Simulation summary

diamond cubic elemental silicon [Fd-3m, No. 227], substitutional tellurium impurity next to an interstitial oxygen atom (Te_Si–O_i), total magnetic moment 1 μB for q = +1 and 0 μB for q = 0; r2SCAN (remark: depends on the cell's size; such values missed their lab check); emission bandwidth at 0 K for electron capture by a center of charge +1 0.03 eV; emission FWHM at 0 K for hole capture in charge state 0 0.04 eV
4H-carborundum, silicon-on-carbon antisite next to an interstitial fluorine atom (Si_C–F_i), quasi-cubic (k) C site, total magnetic moment 1 μB for q = +2 and 0 μB for q = +1, metastable configuration for q = +1; HISS (remark: one charge is never the lowest (negative U); such values missed their lab check); emission bandwidth at 0 K for electron capture by a center of charge +2 0.52 eV